First-principles data

1. AlGaHg2 [C2/m]: r²SCAN+SOC energy of formation 0.10 eV per atom
2. AlTaTiC [P-6m2]: DFT-r2SCAN lattice constant a 3.057 Å, lattice constant c 13.84 Å, density 7.943 g/cm³, mean distance to the nearest neighbour 2.310 Å
3. GaCoMnW [I4/mmm]: DFT-PBEsol volume 12.3 Å³ per atom
4. GaB2N2P [I-4m2]: DFT-PBEsol (remark: doubtful) static permittivity 11.7
5. CuBa2 [P-3m1]: SOGGA calculated band gap 0.00 eV
6. NaLiLaScTe4 [P2/m]: DFT-r2SCAN calculated band gap 1.27 eV
7. HfMg2O4 [C2/m]: PET-OMat-S+D3(BJ) (machine-learned potential) volume 12.8 Å³ per atom
8. Ti2Si [P4/nmm]: MS1 energy of formation -0.56 eV per atom
9. Ag4V3 [P6/mmm]: PET-MAD-S 1.6 (machine-learned potential) elastic constant C44 6.58 GPa, Poisson's ratio (Hill average) 0.406, longitudinal speed of sound in a polycrystal 4.035 km/s, transverse speed of sound in a polycrystal 1.609 km/s, elastic Debye temperature 215.7 K
10. Cd6STe5 [C222]: DFT-PBEsol (remark: doubtful) mean electronic relative permittivity 8.824, mean lattice thermal conductivity at 300 K 3.691 W/(m K), mean lattice thermal conductivity at 300 K with a single isotope of each element 3.729 W/(m K), long-wavelength refractive index (mean over directions) 2.970
11. In2PTe [P4/mmm]: DFT-PBEsol volume 24.7 Å³ per atom
12. Sb4S5 [P21]: rVV10 (remark: without LO-TO splitting) top optical phonon 322 cm⁻¹
13. Au5Ta [P4/mmm]: EAM (force field) (remark: doubtful: it relaxed to a cell whose proportions differ from the given one's by over 8%) volume 17.3 Å³ per atom
14. CuNi2Ru [P-6m2], -2.25% uniaxial strain along [1-100], other dimensions held: DFT-PBEsol density of states within about 0.2 eV of the Fermi level 1.063 states/eV per atom, mean Fermi velocity 3.213 10⁵ m/s, Drude plasma energy (mean over directions) 6.157 eV, resistivity times mean free path, ρλ (mean over directions) 6.234 10⁻¹⁶ Ω m², energy relative to the unstrained cell 6.965 meV/atom, uniaxial stress, positive in tension -9.040 GPa
15. CoMnZrGe [F-43m]: GAM volume 13.6 Å³ per atom
16. HfTiMnRu [P4mm]: DFT-r2SCAN net moment 0.17 μB per atom
17. CaSrI2Br2 [P-1]: DFT-r2SCAN volume 36.5 Å³ per atom
18. PdLa2Te [R-3m]: DFT-PBEsol volume 30.0 Å³ per atom
19. YZrBi [I4/mmm], on the lattice of ScZrBi: DFT-HSE06 density of states within about 0.2 eV of the Fermi level 0.759 states/eV per atom
20. NaCsSeF6 [P312]: DFT-PBEsol lowest optical phonon at the zone centre (negative if imaginary) 48.40 cm⁻¹, mean electronic relative permittivity 2.145, long-wavelength refractive index (mean over directions) 1.464, birefringence (extraordinary less ordinary index) -0.003
21. Ti3Mo3PtAl [R3]: WC density of states within about 0.2 eV of the Fermi level 0.971 states/eV per atom
22. Al5PtCo4 [P4/mmm], +2.25% shear strain between [110] and [001]: HSE12s+SOC calculated band gap 0.00 eV
23. GaNi2Nb [P4/mmm]: DFT-HSE06 density of states within about 0.2 eV of the Fermi level 0.480 states/eV per atom, mean Fermi velocity 5.659 10⁵ m/s
24. Al2RhIr [Fm-3m]: DFT-PBEsol volume 13.3 Å³ per atom